Computed values

Calculations on substitutional boron adjacent to substitutional nitrogen in diamond cubic Si (charge -1, spin 1/2, about C3v symmetry, nucleus: Si with 4 Si at 2.35 to 2.36 Å, 8.13 Å from the atom with the most spin, mean of 3 alike) with HSE06 hybrid DFT (remark: sensitive to the k-mesh; rough, as it's sensitive to the k-mesh; the isotropic part lacks core polarization) yield a ²⁹Si isotropic hyperfine coupling constant of -4.75 MHz and a ²⁹Si anisotropic hyperfine parameter b (with A∥ = a + 2b) of -0.23 MHz.